Crystal	Symmetry	System	Theory	Density of states within about 0.4 eV of the Fermi level [states/eV per atom]
NbMoAl₁₀	R3̄, rhombohedral	Zn substituting for Al (ZnAl) (next to 9 Al and 3 Nb), x_Zn = 2.5%	DFT-PBEsol	0.263